According to Boltzmann equation in PET-MAD (on a structure that the potential relaxed and DFT didn't), K4BeP2 [R-3m, No. 166] (temperature: 300) has a phonon mean free path at 50% cumulative lattice thermal conductivity at 300 K (BTE, machine-learning potential) of 11.6 nm.